With LDA, we obtain for ordered GeS₀.₅Te₀.₅ (110) [P2₁/m, monoclinic] (9.9-Å-thick slab) an E_vac − E_VBM of 5.17 eV. With TASK, we obtain for a sheet of InTaOBr4 [C2] (4 layers) an E_vac − E_VBM of 6.41 eV. With PBEsol, we obtain for ordered Cs₀.₅Li₀.₅CuBr₂ (100) [I222, orthorhombic] (9.8-Å-thick slab) an E_vac − E_VBM of 5.30 eV. Calculations on the (11-20) surface of Ca2NBr [R-3m] (7.3 Å film) with rSCAN yield an E_vac − E_VBM of 3.19 eV. Calculations on CoAs₂O₆ (11-20) [P-31m, trigonal] (9.6-Å-thick slab) with HISS (remark: not the ground state) yield an E_vac − E_VBM of 9.35 eV. With HSE06, we obtain for ordered Cd₀.₄Zn₀.₆S₀.₄Se₀.₆ (100) [Imm2, orthorhombic] (8.0-Å-thick slab) an E_vac − E_VBM of 6.30 eV. Calculations on zincblende beryllium polonide (110) (8.2-Å-thick slab) with r²SCAN yield an E_vac − E_VBM of 5.01 eV. With HSE06, we obtain for ordered CdS₀.₅Te₀.₅ (100) [Pmn2₁, orthorhombic] (13.1-Å-thick slab) an E_vac − E_VBM of 6.12 eV. Calculations on the (100) surface of Cd5S2Se3 [I-4m2] (4.2 Å film) with r2SCAN+D3(BJ) yield an E_vac − E_VBM of 5.95 eV. With r²SCAN, we obtain for CaZnSn (001) [Pnma, orthorhombic] (4.0-Å-thick slab) an E_vac − E_VBM of 2.88 eV. With TASK, we obtain for a (001) surface slab of gallium dibromide (film thickness ~10 Å) an E_vac − E_VBM of 7.11 eV. With PBEsol, we obtain for lanthanum tantalate (101) [I4₁/a, tetragonal] (9.7-Å-thick slab) an E_vac − E_VBM of 5.27 eV.